Calculations on an O atom (in FeHO; bonded to H and Fe; accepting an H bond from O) of the adsorbed product of the step O-Fe(C5H5)* + H2O → O-Fe(OH)* + CpH (earlier: FeCp2 binds at O-H and loses Cp as CpH) on α-cristobalite SiO2(101) with 4.9 single silanols per nm² (coverage 0.61 per nm²) with HSE06 ΔSCF on r2SCAN+rVV10 geometries (remark: its lab check passed, but had no case like this; the product may have lower forms) yield an O 1s core ionization energy (relative to the vacuum level of the surface with no adsorbate, calibrated using one experimental peak) of 537.04 eV and an O 1s chemical shift referenced to the substrate's own O 1s line of -0.91 eV.